First-principles data

When CdAg2Sn [Fm-3m] is calculated with PBEsol, the density of states within about 0.2 eV of the Fermi level is 0.311 states/eV per atom and the mean Fermi velocity is 10.94 10⁵ m/s.
When In₃PAs₂ [I-4m2, No. 119] is calculated with LDA, the density is 5.469 g/cm³, the mean distance to the nearest neighbour is 2.575 Å, the lattice constant a is 4.225 Å, the lattice constant c is 17.87 Å and the mean distance from the In site to its 4 nearest neighbours is 2.585 Å.
We ran PBE on CuCrAsI [R3m, No. 160] (+3% biaxial strain parallel to (0001)) and found that its density of states within about 0.2 eV of the Fermi level is 0.302 states/eV per atom, its mean Fermi velocity is 2.226 10⁵ m/s, its spin polarisation near the Fermi level is 98.83 %, its largest spin moment on one atom is 3.193 μB, its energy relative to the unstrained cell is 7.136 meV/atom and its mean in-plane stress, positive in tension is 1.625 GPa.
When CuAlCr₄S₈ [F-43m, No. 216] (+1% biaxial strain parallel to (111)) is calculated with MACE-MPA-0 (machine-learned potential), the energy relative to the unstrained cell is 1.820 meV/atom and the mean in-plane stress, positive in tension is 1.638 GPa.